Computed values

PtCsO₆I (P312, no. 149) by r2SCAN => CBM effective mass 1.61 m_0
Hf₂AgCuK₂S₆ (Amm2, no. 38) by SevenNet-0 (machine-learned potential) => heat of formation -1.22 eV atom⁻¹